1. unsupported 5-cation-layer (111) slab cleaved from ferroelectric o-Hf0.5Zr0.5O2 (Pca21), polar axis c, Hf and Zr in alternate planes, at +3% biaxial strain, with 1 × (OH⁻ added on the positive face and H⁺ added on the negative face) per 48 Å² cell: PBEsol on r2SCAN+rVV10 geometries (remark: not checked against measurements; sensitive to the arrangement of H) vacuum level difference between the polar faces (positive minus negative) 0.86 eV
2. unsupported 2-cation-layer (111) slab cleaved from ferroelectric o-HfO2 (Pca21), P along [001], double-sided H2O adsorption (4 per face) with 1 H⁺ removed at P+ and re-adsorbed at P−, all per 45 Å² cell: LDA on r2SCAN+rVV10 geometries (remark: not checked against measurements; some molecules are loosely bound and turn easily; sensitive to the arrangement of H) vacuum level difference between the polar faces (positive minus negative) 0.98 eV
3. a free-standing (101) film of 8 cation layers cut from polar orthorhombic (Pca21) ZrO2, polar axis c, with 1 × (Cl⁻ added on the positive face and H⁺ added on the negative face) per 37 Å² cell: LDA on r2SCAN+rVV10 geometries (remark: not checked against measurements; sensitive to the arrangement of H) vacuum level difference between the polar faces (positive minus negative) 1.03 eV